- LiZn6Al17Te32 (P-4): HSE formation energy -0.62 eV per atom
- LaB9 (P-3m1): r2SCAN+rVV10 formation energy -0.41 eV per atom
- MoSi2-type Hf2Cu (I4/mmm): r²SCAN formation energy -0.15 eV per atom
- KCu4Sn2 (R-3m): r2SCAN+rVV10 formation energy -0.06 eV per atom